DFT results

Si wafer with 5×10¹⁸ atoms/cm³ B in the bulk and 1×10²¹ atoms/cm³ P initially in the top 34 nm after a 1130 °C, 0.003 s drive-in by PBEsol → drive-in 2.13 nm, sheet resistance 153 Ω/sq, slope at the junction 0.470 nm/decade, active dopant at the surface 30.6 10¹⁹ cm⁻³